Simulation summary

| Compound | Symmetry | Case | Method | Remark | Result |
|---|---|---|---|---|---|
| Pd$_{4}$V$_{3}$ | P6/mmm | point defect Vac$_{\mathrm{Pd}}^{0}$ (14-fold site), 28-atom supercell, Pd-rich conditions | BEEF-vdW | doubtful: it includes the strain energy of another functional's geometry | energy of formation 1.74 eV |
| AuPtRhTi | I$\bar{4}$m2 | - | r²SCAN | - | volume 15.3 Å³/atom |
| AlPt$_{2}$Cr | P4/mmm | point defect Al$_{\mathrm{Cr}}^{0}$, 32-atom supercell, elemental reference states | r²SCAN | - | energy of formation -1.40 eV |
| ordered MgS$_{0.25}$Te$_{0.75}$ | Pmm2 | point defect Te$_{\mathrm{S}}^{0}$, 32-atom supercell, elemental reference states | HSE06 | - | energy of formation 0.90 eV |